DFT results

| Compound | Symmetry | Theory | Result |
|---|---|---|---|
| LaNa<sub>5</sub>O<sub>4</sub> | Pmmn, No. 59 | r2SCAN0 | cell volume per atom 16.7 Å3/atom |
| Os<sub>4</sub>NiVSc<sub>2</sub>B<sub>2</sub> | P4/mbm, No. 127 | GGA-PBEsol | volumetric mass density 12.94 g cm⁻³; formation energy with respect to competing phases -10 meV per atom; DOS(E<sub>F</sub>) 0.49 per eV per atom |
| Mn<sub>6</sub>Ta<sub>3</sub>Ti<sub>3</sub>Ge<sub>2</sub>Si<sub>4</sub> | P-62m, No. 189 | r²SCAN | volumetric mass density 8.06 g cm⁻³; formation energy with respect to competing phases 60 meV per atom; cohesive energy E<sub>c</sub> 5.19 eV/atom; DOS(E<sub>F</sub>) 0.40 per eV per atom |
| perovskite TcCaO<sub>3</sub> | - | HSE | maximum atomic magnetic moment μ<sub>max</sub> 1.63 μ_B; spontaneous magnetization 0.00 T; energy advantage of parallel spin alignment over the best alternative arrangement -197.7 meV per magnetic atom |